Q: What does DFT-PBE give for the neutral vacancy (V(Ti)) in alpha-Ti in P6_3/mmc (36-atom cell, μ_i = μ_i(pure element))?
A: The energy of formation is 2.10 eV.
In the lab, Ti (P63/mmc) shows a vacancy formation energy of 1.27 eV.

Task: estimate the PBE+rVV10L result for a neutral Zr monovacancy (V(Zr)) in rhombohedral As2 Sr1 Zr1 in R-3m (28-atom cell, μ_i = μ_i(pure element)) (remark: doubtful: it includes the strain energy of another functional's geometry).
Answer: energy of formation 5.77 eV